## gas-phase formation of ZrH2F2 and HF from ZrHF3 and H2 by protonolysis
ωB97X-D3(BJ) results
length of the first reactant's zirconium–fluorine bond undergoing reaction: 1.90 Å
Mayer bond order of the first reactant's reacting zirconium–fluorine bond: 0.94
Hirshfeld stockholder charge of the first reactant's zirconium atom: 0.95 e
r_H–H (reacting bond, reactant 2): 0.76 Å
Mayer bond index of the reacting H–H bond of the second reactant: 1.00

## gas-phase adduct of Zr(NH2)2F2 with NH3 preceding protonolysis to Zr(NH2)3F and HF, spin-zero state
ωB97X-D3(BJ) results
r(Zr–F) of the scissile bond: 1.95 Å
bond order (Mayer) of the Zr–F bond broken on going from reactants to products: 0.84
r(H–N) of the scissile bond: 1.02 Å
bond order (Mayer) of the H–N bond broken on going from reactants to products: 0.97
Zr–N distance (bond formed in the reaction): 2.48 Å
MBO(Zr–N) for the bond formed during the reaction: 0.26

## transition state for the gas-phase protolysis reaction ZrF3I + HI → ZrF2I2 + HF, S = 0 pathway
ωB97X-D3(BJ) results
Zr-F distance (breaking bond): 2.08 Å
Mayer bond order of the breaking Zr–F bond: 0.55
H-I distance (breaking bond): 1.79 Å
Mayer bond order of the breaking H–I bond: 0.62
Zr-I distance (forming bond): 2.99 Å
Mayer bond order between the bond-forming Zr and I atoms: 0.52